DFT results

| crystal | space group | system | theory | remark | result |
|---|---|---|---|---|---|
| amorphous Ga2O3 | - | O atom (neighbours Ga at 1.82 Å (which has 4 O), Ga at 1.84 Å (5 O), Ga at 1.85 Å (4 O)), defect-free, quenched sample 1, 1 eV broadening, energy scale calibrated to ZnO's measured peak | r2SCAN with a full core hole | such values missed their lab check; a learned potential made the glass | oxygen K-edge photoabsorption onset (defined by σ reaching 0.25 Mb) 533.62 eV; intensity-weighted mean energy of the O K-edge absorption (528–548 eV) 539.24 eV; 1st peak energy in O K-XANES (of 2 peaks) 537.7 eV; O K-edge photoabsorption peak location (no. 2 of 2) 545.0 eV |
| α-cristobalite SiO2(101) with 4.9 NH2 per nm² | - | band of the symmetric N-H stretch of weakly hydrogen-bonded NH2 bonded to Si (the higher in wavenumber of 2 such; 4 modes per cell), 1.6 nm² cell | PBEsol | such values missed their lab check in r2SCAN+rVV10; one of several forms of this termination | harmonic vibrational frequency (intensity-weighted average) 3286 cm⁻¹ |
| gaseous Co(OMe) | - | name: methoxocobalt | ωB97M-V//ωB97X-D3(BJ) | not checked against measurements; spin-contaminated | anion vertical detachment energy 1.25 eV |
| HfO2 | Pca21 | Mg on Hf's site next to N on O's site, in its lowest form at each charge | HSE06 | not checked against measurements | charge-state transition level (3+/2+) referenced to the VBM 1.26 eV; ∂(ε(+3/+2) − E<sub>VBM</sub>)/∂P -25 meV/GPa; pressure coefficient of E<sub>C</sub> − ε(+3/+2) 34 meV/GPa |
| gas-phase reaction TiCl3(OEt) → TiCl3(OH) + C2H4 | - | - | CCSD(T)//PBE0-D3(BJ) | not checked against measurements | ΔH<sub>rxn</sub> at 298 K 82.7 kJ mol⁻¹ |
| an isolated pair of neutral Y and In atoms | - | lowest electronic state found, head-on collision, by centre-of-mass energy | scalar-relativistic MP2 | not checked against measurements; less sure, as one determinant describes the pair poorly | classical turning point at 1 eV 2.301 Å; classical turning point at 3 eV 2.116 Å |
| HfRhGe | P-62m | r2SCAN structure | r2SCAN with spin–orbit coupling + Boltzmann transport with a constant mean free path | the same calculation in r2SCAN missed its lab check | initial slope dρ_H/dB of the ordinary Hall resistivity for B ∥ a at 295 K (negative if electron-like) 2.20 ×10⁻¹⁰ m³/C; 295 K low-field ordinary Hall coefficient (B along c, electrons negative, holes positive) 7.05 ×10⁻¹⁰ m³/C; directional mean of the ordinary Hall coefficient for ω<sub>cτ</sub> ≪ 1 at 295 K (R<sub>H</sub> < 0 for electrons) 3.82 ×10⁻¹⁰ m³/C |
| an isolated pair of neutral Rb and Nb atoms | - | lowest electronic state found, classical scattering by the repulsive part of the potential, Nb striking Rb at rest, by laboratory energy | scalar-relativistic r2SCAN | not checked against measurements | S<sub>n</sub>(E = 209 eV) 520 eV Å²; S<sub>n</sub>(E = 626 eV) 967 eV Å²; S<sub>n</sub>(E = 2087 eV) 1700 eV Å²; S<sub>n</sub>(E = 6261 eV) 2640 eV Å² |
| amorphous InGaZnO<sub>4</sub> | - | Zn atom (neighbours O at 1.89, 1.90 and 1.92 Å; nearest metal Zn at 2.89 Å; 2.37 Å from the defect) at interstitial H (charge 0; as H on metal; nearest metals Zn at 1.8 Å, Zn at 2.4 Å, Ga at 2.4 Å, In at 2.5 Å and In at 2.9 Å) | HSE06 on r2SCAN geometries | a learned potential made the glass; the isotropic part lacks core polarization; this form is never the stable one in HSE06 | isotropic part of the ⁶⁷Zn hyperfine interaction -15.4 MHz; smallest-magnitude principal value of the ⁶⁷Zn hyperfine tensor -14.5 MHz; intermediate-magnitude ⁶⁷Zn A-tensor principal component -15.0 MHz; ⁶⁷Zn HFC tensor principal value of greatest magnitude -16.8 MHz |
| amorphous In-Ga-Zn oxide (In:Ga:Zn = 2:1:1) | - | In atom (bonded to 5 O; 2.61 Å from the defect) at interstitial H (charge -1; as a hydroxyl; nearest metals Zn at 2.5 Å, Zn at 2.6 Å, In at 2.6 Å, In at 2.8 Å and Ga at 2.8 Å) | r2SCAN | not checked against measurements; a learned potential made the glass; metals trap two of the electrons, and in HSE06 such forms are almost never as stable as charge +1; includes a lasting rearrangement of the glass; without the cell's charged background, about 0.2 eV higher per unit of positive charge; with the core hole its sign may differ | initial-state ΔBE(In 1s) vs. the In mean in the defect-free film -0.03 eV; defect-induced initial-state shift in the In 1s binding energy of the same atom 0.23 eV |
| Al substituting for Sc at the metastable form of the coincidence interface of Al3Sc(111) with N-terminated wurtzite AlN(000-1) | - | antisite substitution for Sc at a distance of 3.3 Å from the interface plane, one antisite per 1.16 nm², 4:13 surface-cell coincidence, 13.9° rotation, strain on AlN 3.2% and 3.2% | r2SCAN | not checked against measurements; an idealized interface, with no sites tried inside the AlN; the clean interface may be only metastable | solute segregation energy, referenced to a substitutional site in bulk Al<sub>3</sub>Sc (negative values favour segregation) -0.35 eV |
| SiFI2 adsorbed on Si-terminated C54-TiSi2(111) | - | - | rev-vdW-DF2 | this method missed its lab check | E<sub>form</sub> using HF, SiH<sub>4</sub>, HI and H<sub>2</sub> gases as references -3.69 eV |